| compound | symmetry | method | bulk modulus B0 [GPa] | experiment |
|---|---|---|---|---|
| MoSi3C4 | Pmm2 | LDA | 227 | - |
| Ti₂Ir₂SiGe | #187 | PET-MAD-S 1.6 (machine-learned potential) | 169 | - |
| SnGeSi₇C₃ | #8 | PET-OMat-S (machine-learned potential) | 105 | - |
| TlCuBiCl₆ | #5 | GGA-PBEsol | 14 | - |
| ZrNiGe | P63mc | PET-OMat-S (machine-learned potential) | 140 | - |
| Ti₆CON | #102 | MACE-MPA-0 (machine-learned potential) | 204 | - |
| Nb3V2W3 | Cmmm | r²SCAN | 226 | - |
| Al₂PBi | #122 | HSE | 65 | - |
| Sn₄Si₄CGe₇ | #8 | GFN1-xTB (tight binding) | 67 | - |
| ScTiTaO₆ | #102 | GGA-PBEsol | 216 | - |
| TiMoSe4 | Cm | rVV10 | 46 | - |
| BaNiGe | P4/nmm | GGA-PBEsol | 23 | - |
| In₂Al₃P₃Sb₂ | #160 | PET-OMAD-S (machine-learned potential) | 61 | - |
| HfZr₂AuN | #123 | HSE | 177 | - |
| LuBiO₄ | #13 | GGA-PBEsol | 142 | - |
| rock-salt SnTe | Fm-3m | r²SCAN+rVV10 | 47 | bulk modulus 44.7 GPa (cubic, single crystal, 150 K, from single-crystal elastic constants) |
| FeCo₇ | #187 | PET-OMat-S (machine-learned potential) | 128 | - |
| Mn₆Fe₃CoNi₂ | #8 | MEAM (force field) | 160 | - |
| Ga₆As₅N | #157 | GGA-PBEsol | 80 | - |
| Co₄Pt | #87 | GGA-PBEsol | 244 | - |
| CaAg₂Zn₂ | #139 | GGA-PBEsol | 68 | - |
| Sc₂ZrN₃ | #71 | GGA-PBEsol | 233 | - |
| CsKLaBiSe₄ | #10 | r²SCAN | 35 | - |
| AuCu₃Al₂ | #141 | EAM (force field) | 110 | - |
| La₅PAs₄ | #71 | PET-OMat-S (machine-learned potential) | 64 | - |
| Zn3HgSe4 | Cm | Stillinger-Weber (force field) | 67 | - |
| MgBeSe2 | I-42d | SevenNet-l3i5+D3(BJ) (machine-learned potential) | 64 | - |
| Zr₁₀Ga₆N | #162 | GGA-PBEsol | 123 | - |
| Al6Sb5As | P-62m | MACE-MPA-0 (machine-learned potential) | 55 | - |
| Sr2AlGeP | P21/m | r²SCAN | 39 | - |
| In₂GaP₃ | #8 | GGA-PBEsol | 71 | - |
| Mg₂Zn₃SSe₄ | #8 | GGA-PBEsol | 59 | - |